Computed values

non-crystalline In–Ga–Zn oxide with [In]:[Ga]:[Zn] = 4:2:3, O atom (neighbours Ga at 1.90 Å (which has 5 O), Ga at 1.93 Å (5 O), Zn at 1.95 Å (4 O), In at 2.28 Å (6 O)), defect-free quenched configuration #1
functional: r2SCAN ΔSCF
remark: not checked against measurements; a learned potential made the glass
core-electron binding energy shift ΔCEBE of O 1s from the O mean in the defect-free film: 0.37 eV